DFT results

crystal; symmetry; theory; magnetic moment [μB per atom]
cubic perovskite SrVO₃; -; DFT-r2SCAN; 0.20
TlPbBi₂; P4/mmm, tetragonal; DFT-r2SCAN; 0.00
2H-zinc sulfide; -; DFT-r2SCAN; 0.00
MgZnO₂; P3m1, trigonal; DFT-r2SCAN; 0.00
rubidium germanium chloride (RbGeCl₃); R3m, rhombohedral; DFT-r2SCAN; 0.00
LiEuN; P4₂/mmc, tetragonal; DFT-r2SCAN; 2.33
KNbO3; P4mm; DFT-r2SCAN; 0.00
Ga₄As₃P; P-43m, cubic; DFT-r2SCAN; 0.00
SrLaNiFeO₆; R3, rhombohedral; DFT-r2SCAN; 0.50
Eu₂H₂O; P-3m1, trigonal; DFT-r2SCAN; 2.80
LiCdSb; F-43m, cubic; r2SCAN+rVV10; 0.00
cubic perovskite potassium nickel trifluoride; -; DFT-r2SCAN; 0.00